DFT results

Crystal  Space group  System  Method  Remark  Result  measured
orthorhombic BaZnO<sub>2</sub>  Cmcm, no. 63  +1% isotropic strain within the (010) plane  r2SCAN  -  lowest zone-centre optic mode frequency (negative when imaginary) 80.50 1/cm; ε<sub>∞</sub> (isotropic average) 4.122; long-wavelength index of refraction (isotropic average) 2.030  -
rhombohedral ordered YIn<sub>0.5</sub>Al<sub>0.5</sub>S<sub>3</sub>  R3, no. 146  -  PBEsol  -  lowest zone-centre optic mode frequency (negative when imaginary) 76.45 1/cm; ε<sub>∞</sub> (isotropic average) 7.647; long-wavelength index of refraction (isotropic average) 2.765; extraordinary minus ordinary refractive index -0.001  -
trigonal NiPd<sub>3</sub>In<sub>2</sub>  P-3m1, no. 164  -  PET-OMat-S (machine-learned potential)  -  lowest zone-centre optic mode frequency (negative when imaginary) 50.44 1/cm  -
monoclinic CrAs<sub>2</sub>  C2/m, no. 12  uniaxial strain ∥ [001]: +4.5%, transverse dimensions constant  r2SCAN  -  lowest zone-centre optic mode frequency (negative when imaginary) 125.4 1/cm  -
monoclinic LiLa<sub>2</sub>NbO<sub>6</sub>  P2<sub>1</sub>/c, no. 14  shear strain of +3% between the [001] and [010] directions  HSE06  -  lowest zone-centre optic mode frequency (negative when imaginary) 65.32 1/cm  -
orthorhombic W<sub>2</sub>CuPd<sub>3</sub>  Pmm2, no. 25  -  r2SCAN  -  lowest zone-centre optic mode frequency (negative when imaginary) 65.40 1/cm  -
HfRu2B2  I4/mmm  -  HISS+SOC  doubtful: this method may have relaxed the cell to another structure than the given one  lowest zone-centre optic mode frequency (negative when imaginary) 43.48 1/cm  -
trigonal BaZnOSe  P3m1, no. 156  -  r2SCAN  -  lowest zone-centre optic mode frequency (negative when imaginary) 75.01 1/cm; κ<sub>l</sub>,avg (300 K) 3.391 W/m·K; κ<sub>ph</sub>(300 K) perpendicular to the c axis 3.664 W/m·K; c-axis component of the lattice thermal conductivity tensor at room temperature 2.845 W/m·K; average κ<sub>L</sub> at room temperature (isotopically pure) 3.420 W/m·K  -
orthorhombic MnFeB<sub>2</sub>  Amm2, no. 38  -  HSE06  -  lowest zone-centre optic mode frequency (negative when imaginary) 116.8 1/cm  -
tetragonal Cu<sub>2</sub>CrS<sub>4</sub>  P-42m, no. 111  -2% isotropic strain within the (001) plane  r2SCAN+rVV10  doubtful  lowest zone-centre optic mode frequency (negative when imaginary) 96.95 1/cm  -
tetragonal Sc<sub>2</sub>NiAl  P4/mmm, no. 123  -  r2SCAN  -  lowest zone-centre optic mode frequency (negative when imaginary) 113.2 1/cm  -
tetragonal KBaSF  P4/nmm, no. 129  -  LDA  -  lowest zone-centre optic mode frequency (negative when imaginary) 56.67 1/cm; ε<sub>∞</sub> (isotropic average) 3.845; long-wavelength index of refraction (isotropic average) 1.961; extraordinary minus ordinary refractive index -0.069  -
cubic VRuIrGa  F-43m, no. 216  external pressure of 3 GPa  r2SCAN  -  lowest zone-centre optic mode frequency (negative when imaginary) 197.3 1/cm  -
hexagonal Ti<sub>3</sub>Co<sub>2</sub>Cu<sub>3</sub>  P-62m, no. 189  -  PET-OMat-S (machine-learned potential)  -  lowest zone-centre optic mode frequency (negative when imaginary) 105.5 1/cm  -
tetragonal Li<sub>2</sub>TlSbO<sub>4</sub>  I-42m, no. 121  same cell size and shape as Li<sub>2</sub>TlAsO<sub>4</sub>  r2SCAN+D4  -  lowest zone-centre optic mode frequency (negative when imaginary) 62.75 1/cm; ε<sub>∞</sub> (isotropic average) 4.662; long-wavelength index of refraction (isotropic average) 2.159; extraordinary minus ordinary refractive index -0.018  -
orthorhombic MnCo  Pmma, no. 51  external pressure of 2 GPa  MEAM (force field)  -  lowest zone-centre optic mode frequency (negative when imaginary) 129.0 1/cm  -
rhombohedral MgBiO<sub>3</sub>  R-3, no. 148  +1% isotropic strain within the (10-10) plane  HSE06  -  lowest zone-centre optic mode frequency (negative when imaginary) 97.17 1/cm  -
trigonal K<sub>3</sub>Ta<sub>2</sub>PO<sub>9</sub>  P-3m1, no. 164  -  r2SCAN+D3(BJ)-ATM  -  lowest zone-centre optic mode frequency (negative when imaginary) 158.6 1/cm; ε<sub>∞</sub> (isotropic average) 4.671; long-wavelength index of refraction (isotropic average) 2.161; extraordinary minus ordinary refractive index -0.002  -
monoclinic Na<sub>2</sub>AcYS<sub>4</sub>  P2/m, no. 10  external pressure of 1.5 GPa  PET-MAD-S 1.6 (machine-learned potential)  -  lowest zone-centre optic mode frequency (negative when imaginary) 58.56 1/cm  -
rhombohedral ordered MgS<sub>0.8</sub>Se<sub>0.2</sub>  R3m, no. 160  -  MACE-MPA-0 (machine-learned potential)  -  lowest zone-centre optic mode frequency (negative when imaginary) 42.10 1/cm  -
tetragonal Sr<sub>2</sub>In<sub>2</sub>O<sub>5</sub>  I-42m, no. 121  same cell size and shape as Ba<sub>2</sub>In<sub>2</sub>O<sub>5</sub>  r2SCAN+D4  -  lowest zone-centre optic mode frequency (negative when imaginary) 37.72 1/cm; ε<sub>∞</sub> (isotropic average) 3.961; long-wavelength index of refraction (isotropic average) 1.990; extraordinary minus ordinary refractive index -0.021  -
ZrTa2Ga4  I4/mmm  -  MACE-MPA-0 (machine-learned potential)  -  lowest zone-centre optic mode frequency (negative when imaginary) 50.39 1/cm  -
tetragonal Y<sub>2</sub>FeZnC  P4/mmm, no. 123  uniaxial strain ∥ [110]: +3.6%, transverse dimensions constant  HSE12s  -  lowest zone-centre optic mode frequency (negative when imaginary) 71.56 1/cm  -
orthorhombic Ba<sub>2</sub>Ag  Amm2, no. 38  -  PET-OMat-S (machine-learned potential)  -  lowest zone-centre optic mode frequency (negative when imaginary) 43.97 1/cm  -
tetragonal ZnAg<sub>2</sub>TiS<sub>4</sub>  I-4, no. 82  -  PBEsol  -  lowest zone-centre optic mode frequency (negative when imaginary) 34.84 1/cm; ε<sub>∞</sub> (isotropic average) 9.123; long-wavelength index of refraction (isotropic average) 3.020  -
cubic MgZrNi<sub>2</sub>  Fm-3m, no. 225  -  HSE06  -  lowest zone-centre optic mode frequency (negative when imaginary) 107.0 1/cm  -
CaSnO3  Imma  -  PBEsol  -  lowest zone-centre optic mode frequency (negative when imaginary) -38.11 1/cm  -
rhombohedral RbB<sub>2</sub>NbO<sub>6</sub>  R-3, no. 148  -  r2SCAN+D3(BJ)-ATM  -  lowest zone-centre optic mode frequency (negative when imaginary) 32.31 1/cm; ε<sub>∞</sub> (isotropic average) 3.468; long-wavelength index of refraction (isotropic average) 1.862; extraordinary minus ordinary refractive index -0.315  RbB2NbO6 (phase not stated): refractive index 1.777 (at 589 nm, middle principal value)
MnCo2Pd  P4mm  at 9 GPa  PBEsol  -  lowest zone-centre optic mode frequency (negative when imaginary) 133.1 1/cm  -
rhombohedral Hg<sub>4</sub>Zn<sub>3</sub>Se<sub>2</sub>Te<sub>5</sub>  R3m, no. 160  -  BEEF-vdW  -  lowest zone-centre optic mode frequency (negative when imaginary) 13.51 1/cm  -
Zn2Cd3S2Te3  Imm2  -  PET-MAD-S 1.6+D3(BJ) (machine-learned potential)  -  lowest zone-centre optic mode frequency (negative when imaginary) 35.52 1/cm  -
triclinic ScBi<sub>2</sub>SbS<sub>6</sub>  P1, no. 1  +1.2% strain applied along the [001] axis  PBEsol  -  lowest zone-centre optic mode frequency (negative when imaginary) 37.29 1/cm; ε<sub>∞</sub> (isotropic average) 11.23; long-wavelength index of refraction (isotropic average) 3.351  -